Computed values

monoclinic yttrium niobate (space group P2/c, #13) by DFT-HSE06 → mean electron effective mass 1.85 m_e
trigonal AlGaScN3 (space group P3m1, #156) by OFR2 → mean electron effective mass 0.49 m_e
Ba2Hf3S8 (space group C2/m) by DFT-r2SCAN (remark: doubtful) → mean electron effective mass 0.72 m_e
tetragonal CaBa2SbBr2Cl (space group P4/mmm, #123) by r²SCAN+SOC → mean electron effective mass 0.45 m_e
tetragonal LaYGeMoO8 (space group I-4, #82) by LMBJ → mean electron effective mass 3.48 m_e
rhombohedral CaBaPI (space group R3m, #160) by AK13 → mean electron effective mass 0.74 m_e
CsK4Cl5 (space group Immm) by DFT-PBEsol → mean electron effective mass 0.43 m_e
orthorhombic CdMg2Te2Se (space group Cmc21, #36) by WC → mean electron effective mass 0.15 m_e
Li2YSbTeSe3 (space group Pm) by rMGGAC → mean electron effective mass 0.38 m_e
tetragonal Ca3AsIBr2 (space group P4/mmm, #123) by WC → mean electron effective mass 0.35 m_e
rhombohedral Zn2CdBe2S5 (space group R3m, #160) by DFT-r2SCAN → mean electron effective mass 0.27 m_e
half-Heusler PdTiGe by DFT-HSE06 → mean electron effective mass 0.90 m_e